| Crystal | Symmetry | Case | Theory | Result | experiment |
|---|---|---|---|---|---|
| Ca₃La₁₂Ni₅N₁₅ | P2 | (103) surface plane | r²SCAN | surface energy σ 0.69 J/m^2 | - |
| Mg₂Nb₃W₅ | P4/nmm | - | r²SCAN | cell volume per atom 17.8 A^3/atom | - |
| Ni₄Co₄RhS₈ | F-43m | double counting: fixed, bands: r2scan, kelvin: 600 | r2SCAN+DMFT at 600 K with a fixed double counting | magnetic-ion character at the poorer band edge in DMFT, set to 0 if gapless or if a wide band determines the gap 0.00 % | - |
| BaMn2N2 | P21/m | - | r²SCAN | cell volume per atom 15.3 A^3/atom | - |
| NbCoAs₂ | P6₃/mmc | - | r2SCAN+rVV10 | cell volume per atom 15.4 A^3/atom | - |
| TiCo₂H₆ | Immm | - | r²SCAN | cell volume per atom 6.1 A^3/atom | - |
| Ni₉Ge | R-3m | - | r²SCAN | cell volume per atom 10.7 A^3/atom | - |
| 3R-gallium selenide | - | - | r2SCAN+rVV10 | crystal density 5.04 g cm⁻³; energy above the lowest-energy combination of other phases -90 meV/atom; E_coh 3.54 eV per atom | GaSe (hexagonal, P63/mmc): density 5.03 g/cm³ |